Computed values

InGaAl2N4 in C2/m, neutral N vacancy (next to 3 Al, 2 Ga and 1 In), 32-atom cell, from the pure elements by SCAN+rVV10 (remark: doubtful: it includes the strain energy of another functional's geometry) → formation enthalpy 3.86 eV
SnGe₁₀Si in Cm, No. 8, neutral Si self-interstitial (Siᵢ), 36-atom host supercell, chemical potentials taken from the elemental phases by optB86b-vdW (remark: doubtful: it includes the strain energy of another functional's geometry) → formation enthalpy 2.83 eV
In₂PtLi in Fm-3m, No. 225, neutral vacancy on the In sublattice (V_In), 32-atom host supercell, chemical potentials taken from the elemental phases by DFT-LDA (remark: doubtful: it includes the strain energy of another functional's geometry) → formation enthalpy 0.65 eV
BiRh₂Ba₃O₉ in P-3m1, No. 164, neutral vacancy on the Rh sublattice (V_Rh), 30-atom host supercell, chemical potentials taken from the elemental phases by GGA-PBEsol (remark: doubtful) → formation enthalpy 3.64 eV
Al₃In₄Sb₇ in Cm, No. 8, neutral vacancy on the In sublattice (V_In) (site 1 of 4), 42-atom host supercell, chemical potentials taken from the elemental phases by r²SCAN → formation enthalpy 2.59 eV
Sc₄O in Pm-3m, No. 221, neutral vacancy on the Sc sublattice (V_Sc) (12-fold site), 35-atom supercell, O-rich conditions by GGA-PBEsol → formation enthalpy -0.14 eV
Ga6NP3As2 in Pm, neutral Ga-on-P antisite (site 3 of 3), 24-atom cell, from the pure elements by MS1 (remark: doubtful: it includes the strain energy of another functional's geometry) → formation enthalpy 2.06 eV
Sn3Ge2Si2 in P1, neutral Sn vacancy (next to 1 Ge and 3 Sn), 28-atom cell, from the pure elements by HSE (remark: doubtful: it includes the strain energy of another functional's geometry) → formation enthalpy 1.62 eV